We ran HSE on a B atom occupying a Bi lattice site in rhombohedral Bi2Te3 and found that its distance from the B atom to its nearest neighbour, Te (charge 0) is 2.19 Å and its displacement of the B atom from the lattice site (charge 0) is 1.28 Å.